Computed values

Q: What does OFR2 give for TaRu (space group Cmcm)?
A: The near-Fermi-level density of states (DOS, window half-width ≈ 0.2 eV) is 0.644 states/eV per atom and the mean carrier speed at the Fermi energy is 4.086 10⁵ m/s.

Q: What does TPSS give for SnC (space group P63mc) (-1.6% uniaxial strain along [11-20])?
A: The orientationally averaged effective hole mass (harmonic average) is 0.180 m_e.

Task: estimate the HISS result for Sc$_2$AgGa$_2$ (space group P4/mbm).
Answer: K$_0$ 89 GPa

Task: estimate the DFT-HSE06 result for DyAgCu4 (space group F-43m) (-1% biaxial strain in the (111) plane) (remark: doubtful: the cells may be in different spin or electronic states, so their differences needn't come from the stated change).
Answer: near-Fermi-level density of states (DOS, window half-width ≈ 0.2 eV) 0.647 states/eV per atom, spin polarization near the Fermi level -37.41 % and highest spin magnetic moment among all atomic sites 4.742 μB

Task: estimate the DFT-r2SCAN result for BaCaN$_4$ (space group C2).
Answer: near-Fermi-level density of states (DOS, window half-width ≈ 0.2 eV) 0.443 states/eV per atom

Task: estimate the HSE06+BSE result for Mg$_2$InSbO$_6$ (space group R3).
Answer: power reflection coefficient at 589 nm 11.12 % and RI at 589 nm 2.001

Task: estimate the DFT-PBEsol result for PdCu$_2$Al$_3$ (space group P4/mmm) (biaxially strained by +1.6% in the (001) plane, cell otherwise fixed).
Answer: near-Fermi-level density of states (DOS, window half-width ≈ 0.2 eV) 0.260 states/eV per atom, energy difference ΔE with respect to the unstrained lattice 4.992 meV per atom and mean in-plane stress σ$_∥$ (positive = tensile) 4.253 GPa

Q: What does SevenNet-l3i5 (machine-learned potential) give for Ag12CuAu (space group Cmmm) (+0.5% uniaxial strain along [100])?
A: The volume is 17.7 Å³ per atom.

Task: estimate the PBEsol+DMFT result for RbCoSe2 (space group C2/c).
Answer: largest long-lived d-shell local moment in the paramagnetic state 0.601 μB, maximum short-time (τ = 0) d-shell moment 1.638 μB and quasiparticle mass enhancement factor m*/m$_b$ 1.602

Task: estimate the HSE12s result for BaCa$_3$Rh$_6$Cu$_2$ (space group R3m) (-1.2% strain applied along the [0001] axis).
Answer: volume 17.8 Å³ per atom

Task: estimate the DFT-PBEsol result for CsYCdCl$_6$ (space group P312).
Answer: modulus of rigidity (Hill average) 5.27 GPa, isotropic Young's modulus in the Voigt–Reuss–Hill (VRH) scheme 14.16 GPa, second-order elastic constant C$_{11}$ 28.32 GPa, second-order elastic constant C$_{12}$ 15.23 GPa and second-order elastic constant C$_{13}$ 11.15 GPa

Q: What does DFT-PBEsol give for Ca$_2$CN$_2$H$_2$ (space group P-3m1) (in the unit cell of Sr$_2$CN$_2$H$_2$)?
A: The K$_0$ is 24 GPa.